Calculated properties

## AlGa2B2N5 (space group No. 44)
rVV10 results
maximum distance from Ga to its first-shell neighbors: 1.962 Å

## NiCo2Ru3 (space group No. 164), in the unit cell of Fe3Co2Ni
DFT-PBEsol results
DOS within ~0.2 eV of EF: 1.297 states/eV per atom
spin polarization near the Fermi level: -34.10 %
maximum site-projected spin moment: 1.191 μB

## cubic barium titanium oxide
DFT-r2SCAN results
computed minimum vertical band gap: 2.429 eV
experiment: band gap = 3.41 eV (thermal gap from high-temperature equilibrium conductivity (above 600 C), conductivity minimum vs PO2)

## Co4CdO5 (space group No. 119)
DFT-PBEsol results
V/N: 11.7 Å³ per atom